First-principles data

At the r2SCAN+D3(BJ) level, YAuSTe in R-3m shows a hole mass (harmonic mean over directions) of 0.638 m_e.
According to DFT-LDA, Y<sub>3</sub>AlN in Pm-3m (under biaxial strain of +1.6% in the (111) plane) has a density of states within about 0.2 eV of the Fermi level of 0.378 states/eV per atom, an energy relative to the unstrained cell of 6.664 meV/atom and a mean in-plane stress, positive in tension of 3.240 GPa.
According to PET-MAD-S 1.6+D3(BJ) (machine-learned potential), Y<sub>2</sub>CBr<sub>2</sub> in R-3m (+1.2% [11-20]/[0001] shear strain) (remark: without LO-TO splitting) has a top optical phonon of 501 cm-1.
At the vdW-DF3-opt1 level, RbIF<sub>2</sub> in P6<sub>3</sub>/mmc (remark: without LO-TO splitting) shows a top optical phonon of 465 cm-1.
According to MACE-MPA-0 (machine-learned potential), ordered Ge<sub>0.5</sub>Si<sub>0.5</sub>C in P-4m2 has a volume of 11.4 Å³/atom.
At the DFT-LDA level, Ti7Au in P4/mmm shows a density of states within about 0.2 eV of the Fermi level of 1.719 states/eV per atom.
According to DFT-LDA, SrNi2Si2N in I4/mmm (+2% uniaxial strain along [100]) has a calculated band gap of 0.00 eV.
At the AM05+SOC level, Cd3SbClI2 in Pm shows a calculated band gap of 0.58 eV.
According to DFT (r2SCAN), LaAu<sub>2</sub>Si<sub>2</sub> in Fmmm has a density of states within about 0.4 eV of the Fermi level of 0.258 states/eV per atom and a highest zone-centre vibration of the computed cell of 413.3 cm⁻¹.
According to DFT (PBEsol), ZnLaScCd in F-43m has a density of states within about 0.2 eV of the Fermi level of 1.292 states/eV per atom, a mean Fermi velocity of 2.419 10⁵ m/s, a shear modulus (Hill average) of 21.58 GPa, a Young's modulus (Hill average) of 57.96 GPa, an elastic constant C11 of 77.71 GPa and an elastic constant C12 of 53.52 GPa.
At the DFT (PBEsol) level, AuBGeO<sub>4</sub> in I-4 (in the AgBGeO<sub>4</sub> lattice) shows a calculated band gap of 0.30 eV.
At the MACE-MPA-0 (machine-learned potential) level, FeCo2AlC in P4/mmm shows an elastic constant C44 of 94.58 GPa, a Poisson's ratio (Hill average) of 0.283, a longitudinal speed of sound in a polycrystal of 7.236 km/s, a transverse speed of sound in a polycrystal of 3.983 km/s and an elastic Debye temperature of 605.2 K.
At the rSCAN level, MgZrPd<sub>2</sub> in Fm-3m shows a volume of 17.3 Å³/atom.
According to optB88-vdW, Mo<sub>3</sub>Cu in Immm has a calculated band gap of 0.00 eV.
According to DFT (PBEsol), TiNb<sub>6</sub>In in Pm-3 (remark: doubtful) has a phonon-limited resistivity at 300 K of 101.7 μΩ cm.
According to rVV10, Ba<sub>2</sub>NH in P-3m1 has an energy of formation of -0.65 eV/atom.